* β-Si₃N₄(0001) with NH₂ and NH coverages of 6.0 and 6.0 nm⁻², etch step (*N)2(*NH)Si(CF3) + HF(g) + H2O(g) → (*N)2SiF(CF3) + *NH2 + H2O(g) (HF breaking the Si-N back bond (to *NH), with H2O as the proton's relay), cell area 1.50 nm²: HSE06-D3(BJ)//r2SCAN+rVV10 calculated energy gap Eg of the thin slab with its surface states prior to the reaction 4.50 eV, highest occupied orbital energy of the initial slab on the absolute vacuum scale -5.23 eV, pre-reaction lowest unoccupied energy level of the slab with respect to vacuum -0.74 eV
* OH-terminated α-cristobalite SiO₂(101) with 4.9 OH nm⁻² as single silanols, reaction O-H* + ZnMe2 → O-ZnMe* + CH4 (first ligand exchange), cell area 1.63 nm²: HSE06-D3(BJ)//r2SCAN+rVV10 calculated initial band gap Eg of the thin slab with its surface states 7.75 eV, top of the slab's occupied states referenced to vacuum before the step -9.19 eV, lowest unoccupied energy level of the starting slab with respect to vacuum -1.44 eV, calculated transition-state bandgap of the thin slab with surface states included 5.90 eV, calculated thin-slab Eg including surface states after reaction and desorption of any gaseous byproduct 6.55 eV, highest occupied orbital energy E_HOMO of the reacted slab (vacuum level at zero, any gaseous product desorbed) -7.85 eV
* Ge(111) surface with each topmost Ge atom bonded to one H atom, etch step (*Ge)SiI3 + HCl(g) → *GeH + SiI3Cl(g) (HCl breaking the last Si-Ge back bond), cell area 1.25 nm²: HSE06-D3(BJ)//r2SCAN+rVV10 (remark: its k-points omit Γ, so the gap may be too wide) calculated energy gap Eg of the thin slab with its surface states prior to the reaction 1.82 eV, highest occupied orbital energy of the initial slab on the absolute vacuum scale -5.10 eV, pre-reaction lowest unoccupied energy level of the slab with respect to vacuum -3.28 eV, calculated transition-state bandgap of the thin slab with surface states 0.99 eV, calculated Eg (thin slab with surface states, after the step, any gaseous product desorbed) 1.82 eV, top of the slab's occupied states relative to vacuum at the end of the step, with any evolved gas removed -4.86 eV
* pristine α-Al₂O₃(0001), etch step CF3I(g) → CF3 (on 1 O) + I (on 1 Al), with the surface's O-Al and O-Al formed (CF3I breaking its C-I bond), cell area 1.37 nm²: HSE06-D3(BJ)//r2SCAN+rVV10 calculated energy gap Eg of the thin slab with its surface states prior to the reaction 6.16 eV, highest occupied orbital energy of the initial slab on the absolute vacuum scale -7.44 eV, pre-reaction lowest unoccupied energy level of the slab with respect to vacuum -1.28 eV, calculated gap between the highest occupied and lowest unoccupied levels of the thin slab with adsorbed products, including surface states 4.09 eV
* H-covered Si(001)-2×1, reaction GaCH3(g) + H* → GaH(CH3)* (insertion in a surface bond) at a surface Ge atom next to Ge, 2.36 nm² cell: HSE06-D3(BJ)//r2SCAN+rVV10 (remark: its k-points omit Γ, so the gap may be too wide) calculated initial band gap Eg of the thin slab with its surface states 2.42 eV, top of the slab's occupied states referenced to vacuum before the step -5.61 eV, lowest unoccupied energy level of the starting slab with respect to vacuum -3.19 eV, calculated transition-state bandgap of the thin slab with surface states included 1.23 eV, calculated gap between the highest occupied and lowest unoccupied levels of the thin slab bearing the adsorbed products (surface states included) 2.42 eV
* amorphous Si₂N₂O with surface concentrations [NH₂] = 1.7 nm⁻², [OH] = 3.4 nm⁻² and [NH] = 3.4 nm⁻², etch step (*N)(*O)2Si(NH2) + HF(g) → (*N)(*O)SiF(NH2) + *OH (HF breaking the Si-O back bond), Si site with initial bond lengths Si-O 1.63, 1.64 Å and Si-N 1.71, 1.72 Å, breaking the 1.63 Å bond, 1.18 nm² cell: HSE06-D3(BJ)//r2SCAN+rVV10 (remark: its edge-sharing tetrahedra may be unusually reactive; one patch of a glass that a learned potential made; one site of one small amorphous model; the surface is metastable, as it has a lower form) calculated gap between the highest occupied and lowest unoccupied levels of the thin slab with adsorbed products, including surface states 5.31 eV
* unpassivated GaN(101̄0) surface, etch step (*N)2(*NH)GaBr → the surface without it + GaBr(g) (GaBr leaving; once the site has reacted with 1 HBr), cell area 0.99 nm²: HSE06-D3(BJ)//r2SCAN+rVV10 (remark: it's only for a move to another site; the saddle covers only part of the step; the saddle may be that of another motion) calculated transition-state bandgap of the thin slab with surface states 2.52 eV
* hydroxylated monoclinic HfO₂ (1̄11) with terminal and bridging OH densities of 2.3 and 2.3 nm⁻² respectively, reaction O-Mg(C5H5)* + H2O → O-Mg(OH)* + CpH (co-reactant's ligand exchange; following O-H* + MgCp2 → O-Mg(C5H5)* + CpH; the grafted Mg is bonded to two O and one OH of the surface), cell area 1.31 nm²: HSE06-D3(BJ)//r2SCAN+rVV10 calculated initial band gap Eg of the thin slab with its surface states 4.50 eV, top of the slab's occupied states referenced to vacuum before the step -6.25 eV, lowest unoccupied energy level of the starting slab with respect to vacuum -1.75 eV, calculated thin-slab Eg including surface states after reaction and desorption of any gaseous byproduct 5.79 eV, highest occupied orbital energy E_HOMO of the reacted slab (vacuum level at zero, any gaseous product desorbed) -7.31 eV, vacuum-aligned lowest empty level of the slab after reaction and purge of any gaseous product -1.53 eV
* Si(110) surface with each topmost Si atom bonded to one H atom, etch step (*Si)(*SiH)2SiH + H2O(g) + H2O(g) → (*SiH)2SiH(OH) + *SiH + H2O(g) (H2O breaking the Si-Si back bond, with a second H2O as the proton's relay), cell area 1.25 nm²: HSE06-D3(BJ)//r2SCAN+rVV10 (remark: its k-points omit Γ, so the gap may be too wide) calculated energy gap Eg of the thin slab with its surface states prior to the reaction 2.51 eV, highest occupied orbital energy of the initial slab on the absolute vacuum scale -5.54 eV, pre-reaction lowest unoccupied energy level of the slab with respect to vacuum -3.03 eV, calculated Eg (thin slab with surface states, after the step, any gaseous product desorbed) 2.55 eV, top of the slab's occupied states relative to vacuum at the end of the step, with any evolved gas removed -5.35 eV, vacuum-aligned lowest unoccupied level of the product slab, free of gaseous products -2.80 eV